First-principles data

HfZrO4 (Pc), N–N defect pair (NO–NO), polar orthorhombic phase, Hf and Zr in alternate (001) planes, charge +3, spin 1/2, on the O site with 2 Hf and 1 Zr at a mean 2.11 Å and the O site with 2 Hf and 2 Zr at a mean 2.19 Å, about C1 symmetry, nucleus: Zr with 5 O at 1.97 to 2.20 Å and 2 N at 2.26 to 2.42 Å, 2.42 Å from the atom with the most spin / r²SCAN on HSE06 geometries (remark: the isotropic part is numerically unsure by about 3 MHz; the isotropic part lacks core polarization; in a test radical the isotropic part was over 25% off the all-electron value) / isotropic ⁹¹Zr hyperfine coupling a: 15.8 MHz
monoclinic ZrO2 (P2_1/c), Nb–Sr defect pair (NbZr–SrZr), charge 0, spin 1/2, about C1 symmetry, nucleus: Zr with 7 O at 2.03 to 2.48 Å, 2.04 Å from the atom with the most spin / r²SCAN on HSE06 geometries (remark: this charge is never the stable one; the isotropic part is numerically unsure by about 3 MHz; the isotropic part lacks core polarization; in a test radical the isotropic part was over 25% off the all-electron value) / isotropic ⁹¹Zr hyperfine coupling a: 12.2 MHz